* Cu₂SSeSnTe (P2₁): LDA (remark: doubtful: it includes the strain energy of another functional's geometry) heat of formation -0.15 eV atom⁻¹
* KAg2AsCl6 (R-3): optB86b-vdW (remark: doubtful: it includes the strain energy of another functional's geometry) heat of formation -0.97 eV atom⁻¹
* ordered In₀.₆₂₅Al₀.₃₇₅N (Cm): r2SCAN heat of formation -0.59 eV atom⁻¹
* GaLiSe₂ (P-4m2): PBEsol heat of formation -0.86 eV atom⁻¹